Calculated properties

- Ag1 Bi1 Br6 Pb1 [P-31c, No. 163]: r2SCAN+rVV10 average QTAIM atomic volume of Ag 19.7 Å³, average QTAIM atomic volume of Pb 25.7 Å³, average QTAIM atomic volume of Bi 22.0 Å³, average QTAIM atomic volume of Br 37.6 Å³
- K6O2S [C2/m]: r2SCAN+rVV10 calculated direct band gap 0.90 eV
- Co1 Fe2 Ti1 [F-43m, No. 216]: r2SCAN interband ε_2 at 0.5 eV 40, interband ε_2 at 0.75 eV 25, interband ε_2 at 1 eV 35, interband ε_2 at 1.25 eV 33, interband ε_2 at 1.5 eV 24, interband ε_2 at 2 eV 26
- Gd1 Rb1 Se2 [R-3m, No. 166]: r2SCAN+rVV10 Rb 4p orbital occupancy per atom 6.0, occupied Rb 4p band centre relative to the VBM -10.41 eV, Gd 5d orbital occupancy per atom 1.8, Gd 4f orbital occupancy per atom 7.1, occupied Gd 4f band centre relative to the VBM -4.30 eV, Se 4p orbital occupancy per atom 4.9
- Bi1 O4 Pd2 [P-1, No. 2]: r2SCAN calculated band gap E_g 0.0 eV
- Ca1 Cu1 Y2 [P4/mmm, No. 123]: r2SCAN average QTAIM atomic volume of Ca 20.1 Å³, average QTAIM atomic volume of Y 32.2 Å³, average QTAIM atomic volume of Cu 32.2 Å³
- Li3P7 (trilithium heptaphosphide) [P2_12_12_1, No. 19]: r2SCAN energy spacing of the two uppermost valence bands 0.05 eV
- As2 Ca1 Cd2 [P-3m1, No. 164]: r2SCAN shifted to the HSE06 gap ordinary index n_o at 589 nm (E ⊥ c) 3.78, RI at 589 nm (along c) 3.82